Calculated properties

At the HSE06 level, interstitial Se in Cd3SeS2 in Fdd2 (remark: further charges may be stable) shows an ε(2+/0) − E_v of 0.50 eV and an E_c − ε(2+/0) of 1.40 eV. At the r2SCAN+rVV10 with HSE06 band edges level, a Ta_Ti center in orthorhombic Ba2TiS4 in #62 (remark: further charges may be stable) shows an ε(+/0) − E_v of 2.61 eV and an E_c − ε(+/0) of 0.35 eV. According to r2SCAN with HSE06 band edges, a V_Cu center in tetragonal AgCuAl2Se4 in #121 has an ε(0/-) − E_v of 0.14 eV and an E_c − ε(0/-) of 1.60 eV. According to HSE06, Mg on Ga's site in Ga3AlN4 in P-43m (remark: further charges may be stable) has an ε(0/-) − E_v of 0.42 eV and an E_c − ε(0/-) of 3.21 eV.